Q: What does DFT (r2SCAN) give for an O atom (bonded to 1 In, 1 Ga and 2 Zn at 1.86 to 2.33 Å) in amorphous InGaZnO4 of low density (5.53 g/cm³) (defect-free, quenched sample 2) (remark: such values missed their lab check; a learned potential made the glass)?
A: The quadrupole coupling C_Q of ¹⁷O is -3.46 MHz and the field-gradient asymmetry η is 0.66.

Task: estimate the DFT (r2SCAN) result for an O atom (bonded to 1 In, 1 Ga and 2 Zn; 3.21 Å from the defect) at interstitial H (charge -1; as a hydroxyl; nearest metals Zn at 2.5 Å, Zn at 2.6 Å, Ga at 2.9 Å, In at 3.4 Å and Ga at 3.5 Å) in amorphous oxide with a metal composition of In:Ga:Zn = 1:1:2 (remark: such values missed their lab check; a learned potential made the glass; metals trap two of the electrons, and in HSE06 such forms are almost never as stable as charge +1).
Answer: quadrupole coupling C_Q of ¹⁷O 2.95 MHz and field-gradient asymmetry η 0.77

Q: What does DFT (r2SCAN) give for an O atom (bonded to 2 In and 3 Zn; 3.44 Å from the defect) at interstitial H (charge -1; as H on metal; nearest metals In at 1.9 Å, Zn at 1.9 Å, Zn at 3.0 Å, In at 3.1 Å and In at 3.3 Å) in amorphous oxide with a metal composition of In:Ga:Zn = 5:1:6 (remark: such values missed their lab check; a learned potential made the glass; usually not the lowest form at this charge)?
A: The quadrupole coupling C_Q of ¹⁷O is 1.58 MHz and the field-gradient asymmetry η is 0.75.

Q: What does HSE06 on r2SCAN geometries give for an O atom (bonded to 1 In and 3 Zn; 3.04 Å from the defect) at an O vacancy holding one H (charge -1; as H on metal; the missing O was bonded to 4 Zn; nearest metals Zn at 1.8 Å, Zn at 1.9 Å, Zn at 2.4 Å, Zn at 2.6 Å and Zn at 3.2 Å) in amorphous In-Zn oxide (In:Zn = 1:5) (remark: such values missed their lab check; a learned potential made the glass; it may ionize in a larger cell; metals trap two of the electrons, and in HSE06 such forms are almost never as stable as charge +1)?
A: The quadrupole coupling C_Q of ¹⁷O is 1.43 MHz.